Simulation summary

## ScAlSi₂O₇ (space group C2)
WC results
mean electron mass: 1.92 m_e

## ordered InP₀.₅Sb₀.₅, (11-20) film, about 9 Å thick ({110} on the underlying cubic axes), with Bi for the outermost Sb
revPBE+D3(BJ) results
ionization energy: 4.50 eV

## TaSiC₂(11-20) surface (space group P6₃mc), 8.0 Å film
DFT-PBEsol results
density of states within about 0.2 eV of the Fermi level: 0.324 states/eV per atom

## anatase-type zirconium dioxide
AM05 results
computed band gap: 3.84 eV
observed: ZrO2 (phase not stated): band gap 5.8 eV (gate oxide)